Simulation summary

W₁₄TaMo in I4̄2m
functional: EAM (force field)
GH: 130.2 GPa
polycrystalline Young's modulus (Hill): 335.5 GPa
highest zone-center phonon frequency of the computed cell: 305.9 cm-1
formation energy referenced to the P4̄m2 phases of W₇Mo and W₇Ta: -0.214 meV atom⁻¹

Cs2H2SeSO8 in Pc
functional: SevenNet-0 (machine-learned potential)
GH: 5.38 GPa
polycrystalline Young's modulus (Hill): 14.18 GPa
highest zone-center phonon frequency of the computed cell: 2674 cm-1
formation energy referenced to the P21/c phases of CsHSO₄ and CsHSeO₄: 1.620 meV atom⁻¹
isotropic Poisson ratio (VRH): 0.319
polycrystalline P-wave velocity: 2.491 km/s

AlIn₃Sb₃As in R3m
functional: MACE-MPA-0 (machine-learned potential)
GH: 19.13 GPa
polycrystalline Young's modulus (Hill): 50.36 GPa
highest zone-center phonon frequency of the computed cell: 298.5 cm-1
formation energy referenced to the P4̄3m phases of AlIn₃As₄ and AlIn₃Sb₄: 11.82 meV atom⁻¹
isotropic Poisson ratio (VRH): 0.316
empirically estimated Vickers hardness: 2.889 GPa

TaNb₃N₄ in Pmm2
functional: PET-OMAD-S (machine-learned potential)
GH: 190.6 GPa
polycrystalline Young's modulus (Hill): 471.8 GPa
isotropic Poisson ratio (VRH): 0.238

ScTiFe₂O₆ in R3
functional: MACE-MPA-0 (machine-learned potential)
remark: not the ground state
GH: 44.65 GPa
polycrystalline Young's modulus (Hill): 122.5 GPa
highest zone-center phonon frequency of the computed cell: 623.9 cm-1
formation energy referenced to the R32 phases of TiFeO₃ and ScFeO₃: -14.14 meV atom⁻¹
isotropic Poisson ratio (VRH): 0.372
polycrystalline P-wave velocity: 7.031 km/s

MoV4Si3 in I4/mcm
functional: PET-MAD-S 1.6 (machine-learned potential)
GH: 115.2 GPa
polycrystalline Young's modulus (Hill): 287.6 GPa
elastic stiffness coefficient c11: 409.2 GPa
elastic stiffness coefficient c12: 97.92 GPa
elastic stiffness coefficient c13: 89.13 GPa
elastic stiffness coefficient c33: 351.5 GPa

In₄Al₂Ga₂S₃Se₅ in Pm
functional: PET-OMAD-S+D3(BJ) (machine-learned potential)
GH: 18.07 GPa
polycrystalline Young's modulus (Hill): 46.50 GPa
highest zone-center phonon frequency of the computed cell: 399.3 cm-1
formation energy referenced to the Pm phases of In₄Ga₄S₃Se₅ and In₄Al₄S₃Se₅: -12.23 meV atom⁻¹
isotropic Poisson ratio (VRH): 0.287

PbZnPF in P4/nmm
functional: SevenNet-l3i5 (machine-learned potential)
GH: 13.10 GPa
polycrystalline Young's modulus (Hill): 36.92 GPa
elastic stiffness coefficient c11: 112.9 GPa
elastic stiffness coefficient c12: 44.54 GPa
elastic stiffness coefficient c13: 50.32 GPa
elastic stiffness coefficient c33: 93.14 GPa